Computed values

compound  space group  case  theory  remark  result  measured
CrB-type YGe  Cmcm, No. 63  +3.6% shear deformation between [010] and [100]  HSE06  -  calculated E_gap 0.00 eV  unstrained YGe (Cmcm): band gap = 0 eV (metallic, no gap)
Mg₃CdS₄  P4̄3m, No. 215  -0.75% strain applied along the [001] axis  PBEsol  without LO-TO splitting  maximum zone-center phonon frequency (no LO-TO splitting) 342 cm-1  -
MgScS2  R-3m  -  HSE06  without LO-TO splitting  maximum zone-center phonon frequency (no LO-TO splitting) 314 cm-1  -
MoSeTe  P6₃mc, No. 186  -  r²SCAN+rVV10  without LO-TO splitting  maximum zone-center phonon frequency (no LO-TO splitting) 289 cm-1  -